DFT results

optB88-vdW//rev-vdW-DF2 run on CH2CC* → CHCC* + H* on Al/Ru-terminated RuAl(110) (remark: the same calculation in rev-vdW-DF2 missed its lab check) finished: E_a from the adsorbed reactant = 0.55 eV
r²SCAN+rVV10//rev-vdW-DF2 run on decomposition of surface-bound CHCCHCHCCH2C to surface-bound CCH2CCHCHCC and hydrogen adatom on Ir(100) (remark: the same calculation in rev-vdW-DF2 missed its lab check) finished: E_a from the adsorbed reactant = 0.97 eV
rev-vdW-DF2 run on step AlCl* → Al* + Cl* on the Al/Rh-terminated RhAl(110) surface with an O precoverage of 8.9 nm⁻², in-plane cell area 1.01 nm² (remark: this method missed its lab check on clean surfaces' barriers; the surface itself rearranges; the layer rearranges into a higher form than its reference, and a lower one may exist; the saddle has no imaginary mode on a rigid slab; may include a further rebuilding of the surface) finished: E_a from the adsorbed reactant = 1.45 eV
RPBE//rev-vdW-DF2 run on reaction Rh(cod)(Cp)* → Rh(cyclo[CCHCHCHCH])(cod)* + H* on Rh(111) precovered with 7.6 CO per nm², 1.57 nm² cell, cod: 1,5-cyclooctadiene (remark: the reactant is unbound in this method, so this means little) finished: E_a from the adsorbed reactant = 0.90 eV
optB88-vdW//rev-vdW-DF2 run on chd* → cyclo[CH2CHCHCHCHCH]* + H* on Ru(0001) at a CO precoverage of 7.9 nm⁻², 1.02 nm² cell, chd: 1,3-cyclohexadiene (remark: the same calculation in rev-vdW-DF2 missed its lab check on clean surfaces' barriers) finished: E_a from the adsorbed reactant = 0.06 eV, coverage-induced shift of the transition-state energy from its clean-surface value, both relative to the gas phase = 0.88 eV
rev-vdW-DF2 run on reaction SiH3N(CH3)2* → N(CH3)2* + SiH3* on Si-terminated IrSi(011) (axes b < a < c) precovered with 3.8 N(CH3)2 per nm², in-plane cell area 1.57 nm² (remark: this method missed its lab check on clean surfaces' barriers; the layer rearranges into a higher form than its reference, and a lower one may exist; it may split as it lands; only an estimate, as no saddle converged) finished: E_a from the adsorbed reactant = 0.26 eV
optB88-vdW//rev-vdW-DF2 run on decomposition of CH3CH2I* to C2H5* + I* over Mo(110) in the presence of coadsorbed cyclopentadienyl (Cp) at 2.3 nm⁻², in-plane cell area 1.75 nm² (remark: the same calculation in rev-vdW-DF2 missed its lab check on clean surfaces' barriers) finished: E_a from the adsorbed reactant = 0.26 eV, activation barrier for the back reaction starting from separately adsorbed products = 2.33 eV
r²SCAN+rVV10//rev-vdW-DF2 run on reaction Al(Cp)* → Al* + (Cp)* on Al-terminated NiAl(100) (remark: the same calculation in rev-vdW-DF2 missed its lab check; an adsorbate's ring lies on the surface, and has nearly left its metal; the barrier may be far too high, as the path may not begin at the reactant's lowest pose) finished: E_a from the adsorbed reactant = 0.60 eV
RPBE//rev-vdW-DF2 run on SiH2I2* → SiH2I* + I* on the Si-terminated tetragonal MoSi2(112) surface with 4.0 N(CH3)2/nm² preadsorbed, in-plane cell area 1.24 nm² (remark: the barrier may be too high, as the path starts above the reactants' lowest state; the surface itself rearranges; the layer rearranges into a higher form than its reference, and a lower one may exist; DFT didn't follow the whole path; the reactant is unbound in this method, so this means little) finished: E_a from the adsorbed reactant = 2.70 eV
optB88-vdW//rev-vdW-DF2 run on reaction H2* → 2 H* on Si-terminated tetragonal WSi2(112) precovered with 4.8 CH per nm², in-plane cell area 1.24 nm² (remark: the same calculation in rev-vdW-DF2 missed its lab check on clean surfaces' barriers; the surface itself rearranges) finished: E_a from the adsorbed reactant = 0.69 eV, activation barrier for the back reaction starting from separately adsorbed products = 2.00 eV, transition-state energy relative to the gas-phase reactant = 0.59 eV
rev-vdW-DF2 run on cleavage of tmeda* into CH3N(CH3)CH2CHN(CH3)CH3* and H* over Co/Si-terminated CoSi2(110), tmeda: tetramethylethylenediamine (remark: this method missed its lab check) finished: E_a from the adsorbed reactant = 0.90 eV, transition-state energy relative to the gas-phase reactant = -0.60 eV
r²SCAN+rVV10//rev-vdW-DF2 run on *SiH3SiH decomposition to *SiH3 + *SiH over the Si-terminated (021) facet of ZrSi2 (lattice constants c < a < b) (remark: the same calculation in rev-vdW-DF2 missed its lab check; a bond is so stretched that an adsorbate may be little more than its pieces; the barrier may be far too high, as the path may not begin at the reactant's lowest pose; the path may not begin at the reactant's pose) finished: E_a from the adsorbed reactant = 0.53 eV